## TlPb2Br5 (I4/mcm)
r2SCAN+rVV10 results
bulk modulus: 25 GPa

## MgTiVCo2Sb3 (P3m1), temperature: 300
Boltzmann equation in PET-MAD, on a structure that the potential relaxed and DFT didn't results
mean lattice thermal conductivity at 300 K by the Boltzmann equation in a learned potential: 2.86 W/(m K)
lattice thermal conductivity in its best direction at 300 K by the Boltzmann equation in a learned potential: 3.30 W/(m K)
lattice thermal conductivity in its worst direction at 300 K by the Boltzmann equation in a learned potential: 1.98 W/(m K)
ratio of the best direction's lattice thermal conductivity to the worst's at 300 K by the Boltzmann equation in a learned potential: 1.67
mean lattice thermal conductivity with one isotope of each element at 300 K by the Boltzmann equation in a learned potential: 2.88 W/(m K)
mean width of the phonons, as a share of their frequency, at 300 K by the Boltzmann equation in a learned potential: 1.74 %

## triclinic Cs₄Zn₂SnGeTe₈ (P1̄)
r2SCAN+rVV10 results
shear modulus: 7 GPa
Young's modulus: 19 GPa

## rhombohedral Li₂HfTiRhIrGeSi (R3m)
r²SCAN results
density: 9.36 g/cm³
energy above competing phases: 44 meV/atom
cohesive energy: 5.22 eV/atom

## Ba2Y2ZrTiN6 (C2)
HSEsol results
static dielectric constant: 29

## orthorhombic Ba₃Bi₄ (Fdd2), temperature: 600, bands: hse06, doping: 20
r2SCAN's bands fitted to HSE06's (with spin-orbit coupling) results
band gap of the bands used, in HSE06 with spin-orbit coupling, negative for an overlap: 0.13 eV

## rhombohedral K₄CaI₆ (R3̄c)
r2SCAN+rVV10 results
bulk modulus: 14 GPa

## MgHf2ZrN4 (P4/mmm)
r²SCAN results
bulk modulus: 255 GPa

## trigonal Mo₂SiSe₄S₂ (P3̄m1)
r2SCAN+rVV10 results
shear modulus: 34 GPa
Young's modulus: 84 GPa

## tetragonal Hf₃ZrO₈ (I4̄2m)
r2SCAN, Reuss's bound at 300 K results
Reuss bulk modulus at 300 K by r2SCAN: 176.7 GPa

## hexagonal Cs₂LuGaO₄ (P6₃mc)
r2SCANh results
net magnetic moment: 0.0 μB/atom

## tetragonal TlAlSe₂ (I4/mcm)
r2SCAN+rVV10 results
formation energy: -0.9 eV/atom

## rhombohedral CuBe₃AlO₅ (R3m), temperature: 300, grain: 20
r2SCAN+U results
lattice thermal conductivity in its best direction at 300 K by the Boltzmann equation in r2SCAN+U: 114.29 W/(m K)
mean lattice thermal conductivity with one isotope of each element at 300 K by the Boltzmann equation in r2SCAN+U: 89.69 W/(m K)
share of the heat-carrying phonons' scattering that is by four-phonon collisions at 300 K by the Boltzmann equation in r2SCAN+U: 4.8 %
free path beyond which half of the heat is carried at 300 K by the Boltzmann equation in r2SCAN+U: 52.7 nm
lattice thermal conductivity along a at 300 K by the Boltzmann equation in r2SCAN+U: 114.29 W/(m K)
lattice thermal conductivity along b at 300 K by the Boltzmann equation in r2SCAN+U: 114.29 W/(m K)

## rhombohedral K₆Mg₃As₄S₁₃ (R3c)
HSE06 results
formation energy: -1.0 eV/atom

## monoclinic Cu₂AlO₄ (P2/m)
r2SCAN+U results
volume: 12 Å³/atom

## trigonal Mn₃Ni₂Cu(112̄0) surface (P3̄m1)
r²SCAN results
work function: 4.4 eV